Calculated properties

DFT (r2SCAN) predicts that Mn6Ga2N (space group P4/mmm) has a distance between the nearest manganese and nitrogen atoms of 1.99 Å and a distance between the nearest manganese and gallium atoms of 2.71 Å. DFT (r2SCAN) gives the La-Mg-In compound La$_{2}$MgIn (space group P4/mmm) an average volume per atom of 31.2 A^3/atom. r2SCAN+rVV10 gives LiAsI$_{4}$ (space group C2/c) an EFG tensor eigenvalue V$_{zz}$ for Li of 0.10 ×10²¹ V/m², an EFG asymmetry (Li) of 0.07, an absolute value of the nuclear quadrupole coupling constant of lithium of 0.097 MHz, a Li NQR frequency ν$_{NQR}$ (highest line) of 0.048 MHz, an EFG tensor eigenvalue V$_{zz}$ for As of 6.56 ×10²¹ V/m² and an EFG asymmetry (As) of 0.46. DFT (r2SCAN) gives the Sc-Zr-Ag compound ScZr$_{2}$Ag (space group P4mm) an EFG tensor eigenvalue V$_{zz}$ for Sc of 0.10 ×10²¹ V/m², an EFG asymmetry (Sc) of 0.00, an absolute value of the nuclear quadrupole coupling constant of scandium of 0.547 MHz, a Sc NQR frequency ν$_{NQR}$ (highest line) of 0.117 MHz, an EFG tensor eigenvalue V$_{zz}$ for Ag of -4.05 ×10²¹ V/m² and an EFG asymmetry (Ag) of 0.00.